Formula, System, Method, Remark, Surface-normal component of the infrared intensity per cell [km/mol]
H:Si(001)-2×1, "band of the bend of GeH bonded to three Si (2 modes per cell) at the reacting site after the step H* + H* → H2(g) (with one atom from each of two neighbouring top atoms that aren't dimerised (SiH-H and GeH-H); each site atom also has an outer H), 2.4 nm² cell", DFT-PBEsol, not checked against measurements; the product may have lower forms, 0.1